First-principles data

| compound | method | remark | ΔE_mix vs. F-43m GaAs and F-43m AlAs [meV/atom] |
|---|---|---|---|
| CuAu-I AlGaAs₂ | HSE06 | doubtful: it includes the strain energy of another functional's geometry | 1.752 |